| Formula | Space group | Functional | S_undoped(300 K) [μV K⁻¹] | S_undoped(600 K) [μV K⁻¹] | S_undoped(900 K) [μV K⁻¹] |
|---|---|---|---|---|---|
| ZnPo | F-43m | HSE06 + spin-orbit coupling | -69 | -64 | -59 |